## K2Sn2S5 [C2/c], (0 2 1) surface
r2SCAN+rVV10 results
E_surf: 0.32 J m-2

## La4Co2Sn5 [C2/m]
r2SCAN, from the optical spectrum results
Drude plasma frequency: 1.75 eV

## CrTi4N5 [I4/mmm], double counting: fixed, bands: r2scan, kelvin: 600
r2SCAN+DMFT at 600 K with a fixed double counting, paramagnetic, with an assumed rate for phonons results
remark: with mostly assumed scattering
DMFT resistivity in the paramagnetic state at 600 K: 41 μΩ-cm
thermopower S (DMFT, PM phase, 600 K): 0.1 uV/K

## Nd2Mg7 [R-3m]
r2SCAN+rVV10 results
volume: 26.0 Å3/atom